With r2SCAN meta-GGA, we obtain for YGe [I4$_1$/amd] a mean energy for a set of vacant lattice sites of 1.59 eV.

With r2SCAN meta-GGA, we obtain for ordered MnGe$_{0.25}$Si$_{0.75}$ [R3] a mean energy for a set of vacant lattice sites of 1.36 eV.

Calculations on V$_3$Ni$_2$Si [Fd$\bar{3}$m] with r2SCAN meta-GGA yield a mean energy for a set of vacant lattice sites of 2.25 eV.

Calculations on ThRu2Ge2 [I4/mmm] with r2SCAN meta-GGA yield a mean energy for a set of vacant lattice sites of 2.41 eV.

With r2SCAN meta-GGA, we obtain for BaNiSi [P2$_1$3] a mean energy for a set of vacant lattice sites of 2.00 eV.

With r2SCAN meta-GGA, we obtain for CaCoRuSi$_2$ [P4/nmm] a mean energy for a set of vacant lattice sites of 2.32 eV.

With r2SCAN meta-GGA, we obtain for CeUSb$_2$ [P4/mmm] a mean energy for a set of vacant lattice sites of 2.60 eV.

With r2SCAN meta-GGA, we obtain for Sc2Mn3Ge [Ama2] a mean energy for a set of vacant lattice sites of 1.91 eV.

With r2SCAN meta-GGA, we obtain for Y$_4$MgSi$_3$ [I4/mcm] a mean energy for a set of vacant lattice sites of 1.83 eV.

With r²SCAN+rVV10, we obtain for ZrBi$_2$ [Pnnm] a mean energy for a set of vacant lattice sites of 1.18 eV.

With r2SCAN meta-GGA, we obtain for C54 NbSi$_2$ a mean energy for a set of vacant lattice sites of 1.93 eV.

Calculations on Zr$_4$MoGe$_3$ [I4/mcm] with r2SCAN meta-GGA yield a mean energy for a set of vacant lattice sites of 2.06 eV.